triclinic C$_{14}$H$_{10}$FNO$_2$ in P-1, #2 by r2SCAN+rVV10 -> CBM effective mass 2.30 m_e
monoclinic BiIn$_2$SnSe$_4$ in P2/m, #10 by r2SCAN+rVV10 -> ΔE$_f$ -0.45 eV per atom
monoclinic LiGdO$_2$ in P2$_1$/c, #14 by r²SCAN -> net spin moment 0.00 μB/atom
CaBi2O3(TeO3) in R3 by r²SCAN -> ΔE$_f$ -1.60 eV per atom
triclinic Ag$_2$Au$_5$Zn$_4$ in P-1, #2 by r²SCAN -> average Bader volume per Ag atom 16.8 Å3, average Bader volume per Au atom 21.4 Å3, average Bader volume per Zn atom 12.5 Å3
monoclinic SrCa$_2$YS$_4$ in P2/m, #10 by r²SCAN -> L* 30, a* -2, b* -15, chroma in the CIE L*a*b* colour space 15
tetragonal CrRh$_{12}$Ir$_3$ in P4/mmm, #123 by r²SCAN -> occupation n_3d per Cr atom 4.8, Cr 3d-band center vs. E$_F$ (occupied states) -2.24 eV, occupation n_4d per Rh atom 8.1, Rh 4d-band center vs. E$_F$ (occupied states) -3.23 eV, occupation n_5d per Ir atom 7.8, Ir 5d-band center vs. E$_F$ (occupied states) -3.54 eV
hexagonal W$_3$Se$_2$S$_4$ in P-6m2, #187 by r2SCAN+rVV10 -> mean Bader effective charge Q$_B$ of W 1.36 e, mean Bader effective charge Q$_B$ of Se -0.56 e, mean Bader effective charge Q$_B$ of S -0.74 e